DFT results

crystal	space group	functional	remark	E_form [eV/atom]
Sr2AlGeP	P2_1/m	PET-OMAD-S (machine-learned potential)	-	-0.73
Nb2WS6	C2/m	r²SCAN-L	doubtful: it includes the strain energy of another functional's geometry	-1.00
Au5Ga2Pb2	C2/m	r²SCAN+SOC	doubtful: it includes the strain energy of another functional's geometry	-0.11
MgSi2O5	Cmcm	DFT-HSE06	-	-2.69
RuPt5Pd4	P4/mmm	N12	doubtful: it includes the strain energy of another functional's geometry	-0.03
ordered RbAuSe0.5Te0.5	Amm2	DFT-r2SCAN	-	-0.82
Ca3PtAl3Sn2	P-62m	DFT (LDA)	doubtful: it includes the strain energy of another functional's geometry	-0.73
Sr4TiRuO8	Cmmm	DFT-PBEsol	-	-2.70
VCo4Ga3	I4/mmm	DFT-PBEsol	-	-0.34
Sc3Pd2In3	P-62m	DFT-HSE06	doubtful: it includes the strain energy of another functional's geometry	-0.83
ScNb2B4	Immm	vdW-DF3-opt2	doubtful: it includes the strain energy of another functional's geometry	-0.85
Co7Pd2Ni5	P3m1	DFT-PBEsol	-	0.07
LaRuSi2	P2_1/m	DFT-HSE06	doubtful: it includes the strain energy of another functional's geometry	-0.96
Mg3HfZr2Ni3	Amm2	DFT-r2SCAN	-	-0.18
In6AlGa3P10	C2	DFT-PBEsol	doubtful: it relaxed to a cell whose proportions differ from the given one's by over 8%	-0.28
InGa4Al	C2/m	DFT-PBEsol	-	0.06